Within LDA, HfZrTiN3 (Imm2, No. 44) (biaxially strained by +0.8% in the (001) plane) is found to have an average DOS within approximately ±0.2 eV of the Fermi level of 0.394 states/eV per atom.

ordered NiGe0.25Si0.75 (Pm, No. 6) (biaxially strained by -3% in the (001) plane) was studied in PBEsol, where its average DOS within approximately ±0.2 eV of the Fermi level equals 0.308 states/eV per atom and its mean in-plane stress σ∥ (positive = tensile) equals -9.169 GPa.

Pb2CGe (P-4m2, No. 115) ([001], [100] shear strain component = +0.75%) was studied in PBE, where its average DOS within approximately ±0.2 eV of the Fermi level equals 0.336 states/eV per atom, its strain energy per atom equals 0.113 meV atom⁻¹ and its tangential stress equals 0.187 GPa.

Pb2NbZrO6 (P4/mmm, No. 123) (lattice parameters set to Pb2NbTiO6 values) was studied in r2SCAN, where its average DOS within approximately ±0.2 eV of the Fermi level equals 0.322 states/eV per atom.

Within PBE, Sr2VTaO6 (P4/mmm) is found to have an average DOS within approximately ±0.2 eV of the Fermi level of 0.212 states/eV per atom, a degree of spin polarisation around EF of 84.90 % and a largest atomic spin magnetic moment of 1.649 Bohr magnetons.

Ti2PtPdSi4 (Pm, No. 6) (biaxially strained by -3.6% in the (100) plane) was studied in TPSS, where its average DOS within approximately ±0.2 eV of the Fermi level equals 0.394 states/eV per atom, its strain energy per atom equals 22.75 meV atom⁻¹ and its mean in-plane stress σ∥ (positive = tensile) equals -5.814 GPa.

La2HgPbSi2 (Imm2) (+1.5% uniaxial strain along [100], other dimensions held) was studied in PBEsol, where its average DOS within approximately ±0.2 eV of the Fermi level equals 0.378 states/eV per atom, its strain energy per atom equals 1.879 meV atom⁻¹ and its σ (uniaxial, tension positive) equals 1.558 GPa.

TaPtS4 (C2/m, No. 12) was studied in rev-vdW-DF2, where its average DOS within approximately ±0.2 eV of the Fermi level equals 0.548 states/eV per atom.

TaSiC2 (P3m1, No. 156) was studied in r2SCAN, where its average DOS within approximately ±0.2 eV of the Fermi level equals 0.496 states/eV per atom and its avg. Fermi velocity vF equals 3.230 10⁵ m/s.

Ag2PdSn (Pm, No. 6) (under uniaxial strain of +1.6% in the [100] direction) was studied in PBEsol, where its average DOS within approximately ±0.2 eV of the Fermi level equals 0.352 states/eV per atom, its strain energy per atom equals 1.089 meV atom⁻¹ and its σ (uniaxial, tension positive) equals 1.175 GPa.

CuNi3In2 (P-6m2, No. 187) was studied in r2SCAN, where its average DOS within approximately ±0.2 eV of the Fermi level equals 0.467 states/eV per atom.

Within r²SCAN+rVV10, HfNbSe4 (P2/m, No. 10) (external pressure of 4 GPa) is found to have an average DOS within approximately ±0.2 eV of the Fermi level of 0.384 states/eV per atom.

Cu3Mg2CdSb4 (P-42m, No. 111) (external pressure of 2 GPa) was studied in PBEsol, where its average DOS within approximately ±0.2 eV of the Fermi level equals 0.373 states/eV per atom.

B2SbN (P-4m2, No. 115) was studied in PBEsol, where its average DOS within approximately ±0.2 eV of the Fermi level equals 0.353 states/eV per atom and its avg. Fermi velocity vF equals 6.345 10⁵ m/s.

A sheet of MoReS4 (-0.5% uniaxial strain along a shortest lattice vector) was studied in PBEsol, where its average DOS within approximately ±0.2 eV of the Fermi level equals 0.476 states/eV per atom, its strain energy per atom equals 0.231 meV atom⁻¹ and its σ2D (uniaxial, tensile positive) equals -0.556 N/m.

Within revTPSS, η-AuSn4 (Ccce) (+0.5% biaxial strain in the (001) plane) is found to have an average DOS within approximately ±0.2 eV of the Fermi level of 0.449 states/eV per atom, a strain energy per atom of 0.406 meV atom⁻¹ and a mean in-plane stress σ∥ (positive = tensile) of 0.529 GPa.